When Lu2O2(O2) in C2/m is calculated with DFT (r2SCAN), the enthalpy of formation is -3.20 eV atom⁻¹.